Simulation summary

Compound; System; Theory; Remark; Result
amorphous In-Ga-Zn-O (In:Ga:Zn = 10:1:1); O atom (bonded to 4 In at 2.15 to 2.42 Å), melt-quench model no. 3, without defects; r²SCAN with semicore states; "such values missed their lab check; a learned potential made the glass"; C_Q(¹⁷O) 2.99 MHz
gas-phase dissociative ionization e⁻ + BH3(NHMe2) → BH3⁺ + HNMe2 + 2 e⁻; -; ωB97M-V//ωB97X-D3(BJ); not checked against measurements; thermodynamic threshold (T = 0 K) 13.36 eV
reaction BCl₂(NH₂)(g) + e⁻ → BCl(NH₂)⁺(g) + Cl(g) + 2e⁻; -; PBE0-D3(BJ)//ωB97X-D3(BJ); not checked against measurements; thermodynamic threshold (T = 0 K) 12.03 eV
GaN(0001) with three Cl for every four top Ga atoms and adsorbed HCl; undissociated, 0.95 molecules/nm²; r²SCAN+rVV10; "not checked against measurements; the slab has an unscreened polarization field"; E_ads (negative for stable adsorption) -0.20 eV
a free-standing (001) film of 6 cation layers cut from monoclinic (P21/c) Hf0.5Zr0.5O2; Hf and Zr in alternate planes, with 1 × (O replaced by NH) on each face per 27 Å² cell; r²SCAN+rVV10; not checked against measurements; "surface energy per unit area (mean of both faces, relative to the crystal and free NH3 and H2O at 0 K) 2.58 J/m²; relative energy (references: monoclinic P21/c bulk, free NH₃ and free H₂O, 0 K) 713.1 meV per cation; parent-crystal ΔE vs. bulk monoclinic (P21/c) 0.4 meV per cation; substitution energy relative to the clean slab, per O replaced by NH, with NH₃ as reactant and H₂O as by-product (negative if exothermic) 1.081 eV"
the gas-phase ligand exchange RhCl3 + Zn(C2H5)2 → Rh(C2H5)Cl2 + Zn(C2H5)Cl; -; transition-state theory with Eckart tunneling on r²SCAN-D4//ωB97X-D3(BJ); "not checked against measurements; a ground state's spin is unsure; overstated, as the saddle lies below the reactants; the pair may be trapped as a complex"; "log10 k at 100 °C (high-pressure limit, k in cm³ molecule⁻¹ s⁻¹) -10.2; log10 k at 200 °C (high-pressure limit, k in cm³ molecule⁻¹ s⁻¹) -11.1; log10 k at 300 °C (high-pressure limit, k in cm³ molecule⁻¹ s⁻¹) -11.7; log10 k at 400 °C (high-pressure limit, k in cm³ molecule⁻¹ s⁻¹) -12.2"
gaseous Mo(OH)⁻; quintet, anion of: hydroxomolybdenum; ωB97X-D3(BJ); -; "Hirshfeld charge on Mo -0.61 e; hydroxo ligand Hirshfeld charge q(OH) -0.39 e; Hirshfeld atomic spin population of molybdenum 3.89; Hirshfeld spin population on the hydroxo ligand 0.11"
Hf₀.₅Zr₀.₅O₂ + 3.12 at.% Mg (cation basis), orthorhombic Pbca, antipolar, with 1.56% of O sites empty to balance the dopant charge; film constrained in plane to the (111) net of the polar phase, biaxially strained by +1%, own lowest-energy orientation, alloy modeled by one Zr₁₆Hf₁₅MgO₆₃ SQS; DFT-PBEsol; not checked against measurements; "smallest pseudocubic lattice constant 5.040 angstrom; intermediate pseudo-cubic cell parameter 5.085 angstrom; pseudocubic long-axis length 5.260 angstrom"
a-SiCN:H with 21 at.% H (modeled as Si₄₆N₃₂C₂₆H₂₈); one Kr atom, min.-energy site, 1 cell, d(center–nearest atom) = 2.36 Å in pristine glass, min. contact d(Kr···H) = 2.42 Å; r²SCAN+rVV10; "not checked against measurements; the glass is a bond-switching model; bonds of the glass change; counted from a lower form of the glass"; "E(host + dissolved gas) − E(host) − E(free gas) -0.27 eV; zero-point correction to the dissolution energy 0.01 eV"
gaseous Ga(OMe)2; name: dimethoxogallium; ωB97M-V//ωB97X-D3(BJ); -; "weight of Ga-centered 4s orbitals in the vertical-ionization hole orbital 38 %; weight of O-centered 2p orbitals in the vertical-ionization hole orbital 34 %; weight of Ga-centered 4p orbitals in the vertical-ionization hole orbital 16 %; contribution from outside the free atoms' occupied shells to the orbital emptied by vertical ionisation 6 %; RMS radius of the vertically ionized orbital 1.8 angstrom"
P segregant at the N-terminated Cu(111)/WC-type TaN(0001) coincidence interface; A = 0.66 nm² per solute, coincidence lattice of 4:3 surface meshes, azimuthal rotation 30°, TaN strained by -0.6% and -0.6%; RPBE; "the same calculation in r2SCAN missed its lab check; an idealized interface, with no sites tried inside the TaN; the fracture surfaces are metastable"; change in Griffith work of interfacial separation per solute atom (Rice-Wang, negative if embrittling), solute on the copper fracture surface -0.38 eV
gas-phase DEA reaction PtBr₂(CO)₂ + e⁻ → PtBr(CO)₂ + Br⁻; -; ωB97M-V//ωB97X-D3(BJ); not checked against measurements; thermodynamic threshold (T = 0 K) -0.48 eV